Simulation summary

| Formula | Symmetry | Functional | Result |
|---|---|---|---|
| YFeCo4 | #191 | r2SCAN | heat of formation -0.11 eV atom⁻¹ |
| CsK2CdI5 | #140 | HSE06 | computed bandgap 3.50 eV |
| SrMg2N2 | #164 | AFQMC on cohesion (with the RPA's size correction) | AFQMC atomization energy per atom 3.77 eV atom⁻¹; relative correlation contribution to the cohesive energy 48 % |
| CdVF4 | #65 | r2SCAN+U | heat of formation -2.72 eV atom⁻¹ |